Computed values

Compound, System, Functional, Remark, Mean Cl-Si ICOHP for added Cl bonded to 1 Si [eV], Mean Cl-Si bond order (ICOBI) for added Cl bonded to 1 Si
"H-capped Si(100)-(2×1) dimer surface, one H per dimer atom, after Cl substitution of 3.4 H per square nanometre", 1.18 nm² cell, r2SCAN+rVV10, from a provisional projection, -7.07, 0.89
"a rearranged form of amorphous Si3N4 with NH2 and NH, after replacing 3.4 NH2 per nm² by Cl", 1.16 nm² cell, r2SCAN+rVV10, "a rebuilt layer, which a real surface needn't reach; from a provisional projection; one patch of a glass that a learned potential made", -7.49, 0.84